First-principles data

| crystal | symmetry | system | functional | remark | result |
|---|---|---|---|---|---|
| LiGaSbH | P3m1 | - | DFT-r2SCAN | - | hole mass (harmonic mean over directions) 0.171 m_e |
| Pb3Sn2Se2Te3 | R3m | - | optB88-vdW | doubtful: the gap is so narrow that the bands may be inverted | hole mass (harmonic mean over directions) 0.075 m_e |
| ordered Ba0.5Sr1.5MgAs2 | Cm | - | DFT-PBEsol | doubtful | static permittivity 16 |
| ordered AgIn0.5Al0.5TeSe | P1 | - | DFT-r2SCAN | - | energy of formation -0.5 eV/atom |
| Hf2PtS4Se2 | P3m1 | - | rVV10 | - | bulk modulus 41 GPa |
| Cu2MoBr6 | R-3 | under biaxial strain of +2.4% in the (0001) plane, other dimensions fixed | HSE06+D3(BJ) | - | largest spin moment on one atom 1.680 μB; energy relative to the unstrained cell 6.358 meV/atom; mean in-plane stress, positive in tension 1.591 GPa |
| HfSn2Se6 | R-3 | - | rVV10 | - | density of states within about 0.2 eV of the Fermi level 0.291 states/eV per atom |
| ordered In0.5Ga0.5P0.5Sb0.5 | Cc | - | DFT (LDA) | - | energy of mixing from In2PSb and Ga2PSb in the I-42d structure 6.915 meV/atom |
| Mg2ZrIn | P4/mmm | - | DFT-PBEsol | - | lowest optical phonon at the zone centre (negative if imaginary) 86.79 cm⁻¹ |
| L12 TiPd3 | Pm-3m | uniaxial strain ∥ [111]: +3%, transverse dimensions constant | DFT-r2SCAN | doubtful: the average over energy may be far from the value at the Fermi level itself, and can even change the other way | density of states within about 0.2 eV of the Fermi level 0.561 states/eV per atom; mean Fermi velocity 2.159 10⁵ m/s |
| NaSr2InBr6 | R3 | - | r2SCAN+D3(BJ)-ATM | - | static permittivity 8 |
| Sr3Ti2ZrO9 | P-3m1 | - | DFT-PBEsol | - | bulk modulus 176 GPa |
| TlNbO4 | P2/c | - | DFT-PBEsol | - | energy of formation -1.9 eV/atom |
| ordered Hg0.8Zn0.2S | I-4m2 | uniaxial strain ∥ [100]: +0.5% | PET-OMAD-S (machine-learned potential) | without LO-TO splitting | top optical phonon 280 cm-1 |
| Hf3Ir2Cu | P4/mmm | - | DFT-PBEsol | - | bulk modulus 190 GPa |
| Fe3Co4Ge | P4/mmm | at p = 8 GPa | r2SCAN+rVV10 | - | net moment 1.9 μB/atom |
| Ca2Au | Cmce | uniaxial strain ∥ [100]: +1% | DFT-HSE06 | - | volume 35 Å³/atom |
| Ba4SrAu2S2O6 | C2/m | - | DFT-HSE06 | - | theoretical band gap 2.5 eV |
| AgSbO2 | C2/c | - | DD-r2SCANH | - | theoretical smallest direct gap 2.779 eV |
| LaHF2 | R3m | - | rVV10 | - | volume 13 Å³/atom |
| ordered Cs1.5Rb0.5Te | P-4m2 | - | AK13 | - | mean electron mass 1.20 m_e |
| AuAgCl6 | R-3 | (0001)-plane biaxial strain: -1.5% | DFT-HSE06 | - | theoretical band gap 1.6 eV |
| CdHg2ZnTe4 | Cm | - | DFT-PBEsol | - | shear modulus (Hill average) 15.76 GPa; Young's modulus (Hill average) 42.16 GPa; Poisson's ratio (Hill average) 0.338; longitudinal speed of sound in a polycrystal 3.047 km/s; transverse speed of sound in a polycrystal 1.508 km/s; elastic Debye temperature 157.7 K |
| WVSiGe | Pmm2 | - | DFT-PBEsol | - | phonon-limited resistivity at 300 K 22 μΩ cm |